r2SCAN predicts that the fluorine–nitrogen-vacancy complex in the vicinity of the Si(001)–Si3N4 interface (0.3 Å into the amorphous Si3N4 from interface 1) (remark: one site in one model; the defect moves or rebonds away from this site; includes a wider rearrangement of the stack; its depth differs with its charge; the same calculation in HSE06 missed its lab check) has a thermodynamic charge-state transition energy (+1/0) from the top of the silicon valence band of 0.31 eV.
PBEsol on rescaled r²SCAN geometries predicts that a neutral Ti vacancy defect (VTi) in Ti3SiC2 (titanium silicocarbide) [P63/mmc, no. 194] (the lowest of the inequivalent Ti sites, reconstructed, with one Si atom moved from its own site to a site of Ti, removed Ti referred to the pure element) (remark: not checked against measurements) has a defect formation enthalpy ΔHf of 5.09 eV.
r²SCAN+rVV10//rev-vdW-DF2 predicts that hydrogen loss from adsorbed SiH3N(CH3)2 (SiH3N(CH3)2* → SiH2N(CH3)2* + H*) on the Ni/Si-terminated NiSi(010) slab with bulk axes b < a < c (remark: the same calculation in rev-vdW-DF2 missed its lab check) has a transition-state energy relative to the adsorbed reactant of 0.04 eV and a TS energy vs. gas-phase reactant of -2.01 eV.
HSE06 on r²SCAN geometries gives an O atom (bonded to 1 Ga and 3 Zn at 1.87 to 2.45 Å) in amorphous oxide of Ga and Zn in the atomic ratio 1:2 (defect-free, quenched sample 5) (remark: such values missed their lab check; a learned potential made the glass) a ¹⁷O C_Q of 3.11 MHz.
LAK on r²SCAN geometries predicts that a Zn atom (bonded to 4 O; 2.46 Å from the defect) at interstitial H (charge +1; as a hydroxyl; nearest metals Zn at 2.3 Å, Zn at 2.5 Å, Zn at 2.5 Å, Zn at 2.6 Å and Zn at 2.7 Å) in amorphous oxide of Ga and Zn in the atomic ratio 1:5 (remark: such values missed their lab check; a learned potential made the glass) has a ⁶⁷Zn quadrupolar coupling constant C_Q of -26.6 MHz.
B3LYP-D4/C-PCM gives the fourth transition state in the aqueous cleavage of the Si-N bond of SiF3-N(SiH3)2 (a cluster model of silicon nitride) by water (6 further explicit waters, in pure water, associative path; at this point: Si-N breaks) an internuclear distance of the scissile Si–N bond to the leaving group of 2.361 Å and an imaginary frequency magnitude of 159 cm⁻¹.
PBEsol predicts that the band of the Si-O stretch of O bonded to two Al and Si (one mode per cell) at the reacting site before the step O-H* + O-SiMe2(NMe2)* → (O)2SiMe2* + HNMe2 (earlier: SiMe2(NMe2)2 binds at O-H and loses NMe2 as HNMe2) on hydroxyl-covered (0001) face of alpha-Al2O3 with 15.3 bridged OH groups/nm² (1.4 nm² cell) has a mean length of the bonds involved in the stretch of 1.652 Å.
RPBE on r²SCAN geometries predicts that Mg migration by the vacancy mechanism in IrAl [Pm-3m] (on Ir's site, paired with a vacancy of Ir) (remark: not checked against measurements) has a vacancy–solute binding energy, positive for attraction of 0.10 eV.
PBE0-D4//rev-vdW-DF2 gives solid Cr(C7H5N)2 (C7H5N has SMILES N#Cc1ccccc1) (molecular crystal, space group P21/c, 4 formula units per primitive cell) (remark: the same calculation in rev-vdW-DF2 missed its lab check on differences between like compounds; melting and decomposition are ignored; this method overstates metal-organics' vapor pressures, on average over tenfold) a vapour pressure at 25 °C expressed as log₁₀(p/Pa) of -3.0, a vapour pressure at 125 °C expressed as log₁₀(p/Pa) of 1.9, a vapour pressure at 175 °C expressed as log₁₀(p/Pa) of 3.5, a vapour pressure at 225 °C expressed as log₁₀(p/Pa) of 4.7 and a sublimation point at 1 Torr of 406 K.
r²SCAN+rVV10//rev-vdW-DF2 predicts that the surface reaction CH3OH_ads → CH2OH_ads + H_ads on Mo(321) with 7.2 × 10¹⁴ cm⁻² of preadsorbed Cl (1.11 nm² cell) (remark: not checked against measurements) has a reaction energy relative to isolated adsorbed species, without coadsorbate interactions of -0.03 eV.
r²SCAN+rVV10 predicts that the band of the antisymmetric Mo-O stretch of O bonded to Cu and Mo (one mode per cell) at the reacting site after the step MoO2Cl2 → MoO2Cl* + Cl* on Cu(111) (clean) (0.9 nm² cell) (remark: not checked against measurements; the product may have lower forms) has an IR intensity per cell with the field normal to the surface of 0.1 km/mol.
optB88-vdW//rev-vdW-DF2 gives (CH3)3CNH2 adsorbed on (0001)-oriented Ru precovered with ethylbenzene at 1.3 × 10¹⁴ molecules/cm² (1.59 nm² cell, PhEt: ethylbenzene) (remark: the same calculation in rev-vdW-DF2 missed its lab check on clean surfaces; the clean surface's cell may differ in width) an adsorption energy relative to that on the clean surface (positive = destabilized) of 0.20 eV.